With GGA-PBE, we obtain for Pd2Co2GeSi (space group P-6m2) (on the lattice of Pd2Ir2GeSi) a N(E) within ~0.2 eV of EF of 0.719 states/eV per atom, a spin polarisation in the vicinity of the Fermi level of -50.81 % and a largest local spin magnetic moment μ_spin of 1.394 μ_B.
With GGA-PBEsol, we obtain for NbN (niobium nitride) (space group Fm-3m, cubic) (remark: doubtful) a N(E) within ~0.2 eV of EF of 0.434 states/eV per atom.
With PBE+D3(BJ), we obtain for 1T'-tantalum ditelluride (space group C2/m, monoclinic) (ε_[100] = -1.5%, uniaxial) a N(E) within ~0.2 eV of EF of 0.357 states/eV per atom, an E(ε) − E(0) of 1.158 meV atom⁻¹ and a uniaxial stress (tension positive) of -0.986 GPa.
With GGA-PBEsol, we obtain for HfMoS2Te2 (space group P3m1, trigonal) ((0001) in-plane biaxial strain of -0.8%) a N(E) within ~0.2 eV of EF of 0.427 states/eV per atom.
With GGA-PBE, we obtain for MnVO4 (space group Cmmm, orthorhombic) (remark: doubtful) a N(E) within ~0.2 eV of EF of 0.446 states/eV per atom and a spin polarisation in the vicinity of the Fermi level of 7.41 %.
Calculations on VMnAs (space group P4/nmm, tetragonal) ((100) in-plane biaxial strain of +1.5%) with GGA-PBE (remark: doubtful: the cells may differ in a second way, such as a distortion that only some of them made, so their differences needn't come from the stated change) yield a N(E) within ~0.2 eV of EF of 1.071 states/eV per atom, a spin polarisation in the vicinity of the Fermi level of -1.52 % and a largest local spin magnetic moment μ_spin of 2.534 μ_B.
Calculations on Nb2C (space group P-3m1) with GGA-PBEsol yield a N(E) within ~0.2 eV of EF of 0.484 states/eV per atom and a ⟨vF⟩ of 2.996 10⁵ m/s.
With GGA-PBEsol, we obtain for CoAl (cobalt aluminide) (space group Cm, monoclinic) ((010) in-plane biaxial strain of +2%) a N(E) within ~0.2 eV of EF of 0.864 states/eV per atom, a spin polarisation in the vicinity of the Fermi level of -29.45 %, a largest local spin magnetic moment μ_spin of 0.702 μ_B and a mean biaxial stress (tension positive) of 5.852 GPa.
Calculations on Cr2WMoN4 (space group Pmm2) (-0.75% biaxial strain in the (001) plane) with GGA-PBE yield a N(E) within ~0.2 eV of EF of 0.568 states/eV per atom, a spin polarisation in the vicinity of the Fermi level of 19.04 % and a largest local spin magnetic moment μ_spin of 1.222 μ_B.
With GGA-PBEsol, we obtain for Zr2Ti2NbN5 (space group Immm, orthorhombic) ((100) in-plane biaxial strain of +1.5%) a N(E) within ~0.2 eV of EF of 0.392 states/eV per atom and a mean biaxial stress (tension positive) of 7.799 GPa.
With GGA-PBEsol, we obtain for Mg3Sb2As2P2 (space group Cmm2, orthorhombic) (ε_[010] = -0.5%, uniaxial) a N(E) within ~0.2 eV of EF of 0.254 states/eV per atom, an E(ε) − E(0) of 0.089 meV atom⁻¹ and a uniaxial stress (tension positive) of -0.158 GPa.
Calculations on CrMoN2 (space group P6_3/mmc, hexagonal) ((0001) in-plane biaxial strain of +2.4%) with GGA-PBEsol yield a N(E) within ~0.2 eV of EF of 0.647 states/eV per atom, an E(ε) − E(0) of 20.96 meV atom⁻¹ and a mean biaxial stress (tension positive) of 15.53 GPa.
Calculations on Mo4FeCoB4 (space group P4/m) (-2% biaxial strain in the (110) plane) with r2SCAN+rVV10 yield a N(E) within ~0.2 eV of EF of 0.484 states/eV per atom, a spin polarisation in the vicinity of the Fermi level of -9.25 % and a largest local spin magnetic moment μ_spin of 2.225 μ_B.
Calculations on α-Sn (space group Fd-3m) with MS2 (remark: doubtful) yield a N(E) within ~0.2 eV of EF of 0.037 states/eV per atom.
With GGA-PBEsol, we obtain for HfNb2CrC4 (space group R3m, rhombohedral) a N(E) within ~0.2 eV of EF of 0.448 states/eV per atom, a spin polarisation in the vicinity of the Fermi level of 23.99 % and a largest local spin magnetic moment μ_spin of 1.440 μ_B.
Calculations on NbMoSe4 (space group P-6m2, hexagonal) with optB88-vdW yield a N(E) within ~0.2 eV of EF of 0.500 states/eV per atom.
With GGA-PBE, we obtain for Co3Pd3In2Bi2 (space group Pmm2, orthorhombic) a N(E) within ~0.2 eV of EF of 0.728 states/eV per atom, a spin polarisation in the vicinity of the Fermi level of -24.10 % and a largest local spin magnetic moment μ_spin of 1.317 μ_B.
Calculations on MnNiAl (space group P63/mmc) (+2% uniaxial strain along [1-100]) with LDA yield a N(E) within ~0.2 eV of EF of 0.689 states/eV per atom, a spin polarisation in the vicinity of the Fermi level of -37.68 % and a largest local spin magnetic moment μ_spin of 2.965 μ_B.
With GGA-PBE, we obtain for Zn3PBi (space group Pmm2, orthorhombic) ((001) in-plane biaxial strain of +1.6%) a N(E) within ~0.2 eV of EF of 0.244 states/eV per atom and a mean biaxial stress (tension positive) of 0.881 GPa.
Calculations on Pr2SnPb2 (space group P4/mbm, tetragonal) with GGA-PBEsol yield a N(E) within ~0.2 eV of EF of 3.637 states/eV per atom, a spin polarisation in the vicinity of the Fermi level of 84.81 % and a largest local spin magnetic moment μ_spin of 2.125 μ_B.
With rSCAN, we obtain for Laves phase KBi2 ((001) in-plane biaxial strain of +3.6%) (remark: doubtful) a N(E) within ~0.2 eV of EF of 0.578 states/eV per atom.
With r²SCAN, we obtain for HfVSe4 (space group Cmmm) (+3% uniaxial strain along [100]) a N(E) within ~0.2 eV of EF of 0.451 states/eV per atom, a spin polarisation in the vicinity of the Fermi level of 83.17 % and a largest local spin magnetic moment μ_spin of 1.513 μ_B.
Calculations on TaNbN (space group P31m, trigonal) with GGA-PBEsol yield a N(E) within ~0.2 eV of EF of 0.362 states/eV per atom.
Calculations on SiSn (space group P3m1) (-1% biaxial strain in the (11-20) plane) with GGA-PBE yield a N(E) within ~0.2 eV of EF of 0.151 states/eV per atom, an E(ε) − E(0) of 1.759 meV atom⁻¹ and a mean biaxial stress (tension positive) of -1.028 GPa.